First-principles data

[scalar-relativistic CCSD(T)] S + Ca system (two neutral atoms in free space), lowest electronic state found, head-on collision, by centre-of-mass energy (remark: not checked against measurements): minimum interatomic separation R_min in a collision at 3000 eV = 0.291 Å
[ωB97M-V//r2SCAN+rVV10] Si0.5Ge0.5(100) (2×1) reconstruction with one H on each atom of the dimers, etch step (*Ge)2(*GeH)SiF + HF(g) → (*Ge)2SiF2 + *GeH2 (HF breaking the Si-Ge dimer bond), at a site where one Si atom starts bonded to F at 1.61, Ge at 2.38, Ge at 2.39, Ge at 2.45 Å, 1.22 nm² cell (remark: not checked against measurements; one random arrangement of the alloy): reactant adsorption energy before reaction (negative means binding) = -0.30 eV, reaction energy relative to the separated reactants = -1.52 eV
[ωB97X-D3(BJ)] the product complex of the gas-phase ligand exchange ZrF4 + Al(C2H5)3 → Zr(C2H5)F3 + Al(C2H5)2F, singlet: entropy relative to the separated reactants at 298 K and 1 bar = -167.8 J/(mol K), length of the extra fluorine-aluminum bond connecting the two reaction partners = 1.82 Å, Mayer bond order for the additional inter-reactant F-Al bond = 0.58, net charge of the first reactant fragment from Hirshfeld population analysis = -0.14 e
[r²SCAN] amorphous multicomponent oxide with In, Ga and Zn cations in a mole ratio of 4:2:3, O atom (bonded to 1 In and 2 Ga; 3.05 Å from the defect) at an O vacancy (charge 0; the missing O was bonded to 2 In and 2 Zn; nearest metals In at 1.7 Å, In at 2.2 Å, Zn at 2.2 Å, Zn at 2.6 Å and In at 3.4 Å) (remark: such values missed their lab check; a learned potential made the glass): ¹⁷O quadrupole coupling constant (C_Q) = 5.59 MHz, EFG asymmetry parameter η = 0.81
[HSE06 on r2SCAN geometries] amorphous multicomponent oxide with In, Ga and Zn cations in a mole ratio of 1:2:1, Ga atom (bonded to 4 O at 1.82 to 1.94 Å), defect-free, quenched sample 3 (remark: such values missed their lab check; a learned potential made the glass): nuclear quadrupole coupling constant C_Q of ⁷¹Ga = 21.0 MHz
[DD-r2SCAN] wurtzite GaN [P63mc], Mn on Ga's site, in its lowest form at each charge (remark: not checked against measurements): (0/+) defect level above the top of the valence band = 1.07 eV, d(ET − EV)/dp, +1/0 level = 10 meV/GPa, pressure coefficient of EC − ε(+1/0) = 28 meV/GPa
[optB88-vdW//rev-vdW-DF2] the reaction BBB* → B2* + B* on Si-terminated NiSi2(111) (remark: not checked against measurements; the surface itself rearranges): ΔE_rxn (species adsorbed separately) = 0.89 eV
[r²SCAN] amorphous multicomponent oxide with In, Ga and Zn cations in a mole ratio of 1:3:6, Zn atom (bonded to 4 O; 2.69 Å from the defect) at an O vacancy holding two H (charge +2; as one H on metal and a hydroxyl; the missing O was bonded to 1 In, 1 Ga and 2 Zn; nearest metals Ga at 1.9 Å, Zn at 2.0 Å, Zn at 2.2 Å, In at 3.1 Å and Ga at 3.5 Å) (remark: such values missed their lab check; a learned potential made the glass; the sign means little, as η is near 1): ⁶⁷Zn C_Q = -11.7 MHz, EFG asymmetry parameter η = 0.98